Computed values

With r2SCAN, we obtain for Ir$_7$V [Fm$\bar{3}$m, cubic] a d ln M/d ln V of 7.61 and a bulk modulus of 353 GPa.
Calculations on HfTaFe [I4mm] with r2SCAN yield a d ln M/d ln V of 2.43 and a bulk modulus of 160 GPa.
Calculations on InPt$_6$Mn [P4/mmm, tetragonal] with r2SCAN yield a d ln M/d ln V of 0.60 and a bulk modulus of 222 GPa.
With r2SCAN, we obtain for Pd$_5$Fe [Cmmm, orthorhombic] a d ln M/d ln V of 0.08 and a bulk modulus of 185 GPa.
Calculations on Zn$_3$PtY$_3$ [Imm2, orthorhombic] with r2SCAN yield a d ln M/d ln V of -2.19 and a bulk modulus of 71.1 GPa.
Calculations on Co$_2$HfSc [P4/mmm, tetragonal] with r2SCAN yield a d ln M/d ln V of 1.68 and a bulk modulus of 127 GPa.
Calculations on CsCl-type ZnTb with r2SCAN (remark: 4f moments left out) yield a d ln M/d ln V of -2.71 and a bulk modulus of 63.6 GPa.
Calculations on CuFeLa$_2$N [P4/mmm, tetragonal] with r2SCAN yield a d ln M/d ln V of 0.99 and a bulk modulus of 86.8 GPa.
With r2SCAN, we obtain for CrPd6Pt2 [P-1] a d ln M/d ln V of 0.77 and a bulk modulus of 195 GPa.
Calculations on ordered Ba$_{0.0625}$Sr$_{0.9375}$ [P4/mmm, tetragonal] with r2SCAN yield a d ln M/d ln V of -0.11 and a bulk modulus of 11.9 GPa.
Calculations on AuSc$_4$C$_2$S [P$\bar{6}$m2, hexagonal] with r2SCAN yield a d ln M/d ln V of 2.14 and a bulk modulus of 121 GPa.
With r2SCAN, we obtain for FeBaN$_2$ [C2/c, monoclinic] a d ln M/d ln V of 1.08 and a bulk modulus of 67.8 GPa.